Calculated properties

InGa$_{2}$As$_{2}$Sb in P3m1, (11-20) facet, 8.5 Å film by r2SCAN (remark: doubtful: the k-points may have missed a band edge, or a crossing of bands) -> electron affinity (EA) 3.81 eV
ZB indium phosphide, (110) facet, 10.5 Å film by PBE -> electron affinity (EA) 4.13 eV; vs expt.: electron affinity = 4.38 eV (single crystal, (110) face, photoelectric threshold minus gap)